At the TM level, Ag2ZnSiS2Te2 [C2] shows a formation energy of -0.24 eV per atom.
At the SevenNet-0 (machine-learned potential) level, CrSe2 [Pa-3] shows a formation energy of -0.43 eV per atom.